Crystal & Symmetry & System & Theory & Remark & Surface energy [J/m²] & measured \\
\hline
Cd & Fm-3m & (111) surface, 22.7 Å film & PBE & doubtful: it includes the strain energy of another functional's geometry & 0.3 & Cd (phase not stated): mean surface energy = 0.67 J/m² (573 K) \\
C11b NbSi₂ & - & (001) facet, 8.2 Å thick film & LDA & - & 2.0 & - \\
WMo₂C₃ & P6̄m2, no. 187 & (112̄0) facet, 4.3 Å thick film & LDA & - & 4.1 & - \\
Ta₂NbCN₂ & Amm2, no. 38 & (010) facet, 13.8 Å thick film & MACE-MPA-0 (machine-learned potential) & - & 2.5 & - \\